First-principles data

Formula & Symmetry & System & Functional & Remark & Result \\
\hline
Ga2AsPS6Se2 & P1 & - & PBEsol & - & K$_{0}$ 22 GPa \\
Li$_{2}$MgBr$_{2}$Cl$_{2}$ & Cmmm & - & PET-OMat-S (machine-learned potential) & - & K$_{0}$ 23 GPa \\
MgLi2SnTe4 & I-4 & - & HISS+SOC & - & calculated band gap 2.06 eV \\
AlTlSb$_{2}$ & I-42d & - & PBEsol & - & C44 28.51 GPa; isotropic Poisson ratio (VRH) 0.287; polycrystalline longitudinal sound velocity 3.467 km/s; polycrystalline transverse sound velocity 1.894 km/s; θ$_{D}$^el 196.8 K \\
Ca$_{3}$Al & P-6m2 & - & HSE06 & - & volume 36.5 Å3/atom \\
Ti$_{3}$TaNb$_{2}$W$_{3}$Al$_{3}$ & Imm2 & - & PBEsol & - & volume 16.1 Å3/atom \\
Ba$_{4}$SeS$_{2}$Te & Pmmm & uniaxial [001] strain of +1.5% & HSE06 & - & calculated band gap 2.64 eV \\
Na$_{4}$Br$_{3}$I & I-42m & - & r2SCAN & - & m$_{e}$* 0.40 m0 \\
InGa$_{7}$Se$_{6}$S$_{2}$ & P3m1 & uniaxial [11-20] strain of +2% & MACE-MPA-0+D3(BJ) (machine-learned potential) & without LO-TO splitting & top zone-centre optical mode 303 cm^-1 \\
Ag$_{2}$ZnCd & I-4m2 & keeping the Ag$_{2}$ZnIn lattice & r2SCAN & - & phonon contribution to the basal-plane electrical resistivity at 300 K 6.816 micro-ohm cm; phonon resistivity ρ$_{ph}$ parallel to c at T = 300 K 8.150 micro-ohm cm; electron-phonon coupling strength λ 0.519; electronic MFP λ$_{e}$ (T = 300 K) 12.93 nm \\
Ca$_{2}$MgO$_{3}$ & Immm & - & PBEsol & - & formation energy -2.89 eV per atom \\
HfZrPtSe$_{6}$ & P3m1 & under biaxial strain of +0.5% in the (0001) plane & sX-LDA & - & volume 23.0 Å3/atom \\